Compound & System & Method & Remark & Core-level Hf 4f7/2 binding-energy shift (relative to the substrate's own line) [eV] \\
\hline
bare, unpassivated ($\bar{1}$11) surface of the monoclinic polymorph of HfO$_{2}$ & surface Hf atom (bonded to 6 O, and to N of the adsorbate; 1.3 Å below the adsorbate-free surface's top heavy atom) beside reacted trisilylamine (split into SiH3 (on O) and H6NSi2 (on Hf)), adsorbed at a surface density of 0.76 × 10¹⁴ per cm² & HSE06 ΔSCF on r²SCAN+rVV10 geometries & its lab check passed, but had no case like this; other products may be lower; less sure for a transition metal in a compound & -0.25 \\